Within r2SCAN+U, Fe3O2F4 (C2/m) is found to have a magnetisation of 0.11 T.
Within r2SCAN meta-GGA, GaCo2MnN (P4/mmm) is found to have a magnetisation of 1.10 T and a spin polarisation at Fermi level of -56 %.
Al8TiLa3 (R3m) was studied in r2SCAN meta-GGA, where its magnetisation equals 0.080 T and its spin polarisation at Fermi level equals -34 %.
U3Fe4Ge4 (Immm) was studied in r2SCAN meta-GGA, where its magnetisation equals 0.14 T and its spin polarisation at Fermi level equals -57 %.
RuKCs2F6 (Fm-3m) was studied in r2SCAN meta-GGA, where its magnetisation equals 0.062 T.
Within r2SCAN meta-GGA, ZrCrMn (Imma) is found to have a magnetisation of 0.006 T and a spin polarisation at Fermi level of 12 %.
NiFr2I5 (I4mm) was studied in r2SCAN+U+rVV10, where its magnetisation equals 0.032 T.
Ca2Gd2NiMnO8 (Cm) was studied in r2SCAN+U, where its magnetisation equals 0.34 T.